Calculated properties

[HSE06 + SOC] ZnRh2Se4 (space group Fd-3m), electrons in the conduction band: thermopower S with 1e+18 carriers/cm³ at 600 K = -610 uV/K, thermopower S with 1e+19 carriers/cm³ at 600 K = -413 uV/K, thermopower S with 1e+20 carriers/cm³ at 600 K = -227 uV/K, thermopower S with 1e+21 carriers/cm³ at 600 K = -101 uV/K
[r2SCAN] ReAlGe (space group I4mm), 600 K: phonon thermal conductivity in the a direction inside one 100 nm grain = 7.5 W m⁻¹ K⁻¹, κ_L ∥ b (within one 100 nm grain) = 7.5 W m⁻¹ K⁻¹, lattice thermal conductivity κ_L of an individual 100 nm crystallite along the c axis = 6.4 W m⁻¹ K⁻¹